crystal & space group & theory & result \\
\hline
LaNi4In & F-43m & DFT-r2SCAN & density 8.922 g/cm^3; mean NN distance 2.643 Å; lattice constant a 7.138 Å; ⟨d⟩ from the Ni site to its 6 NNs 2.524 Å \\
Sr2AgSi & Amm2 & rev-vdW-DF2 & E_form -0.30 eV atom⁻¹ \\